DFT results

[r²SCAN] Ga1 Nb3 O24 P6 (#146) (remark: without LO-TO splitting): highest zone-center phonon frequency = 1304 cm⁻¹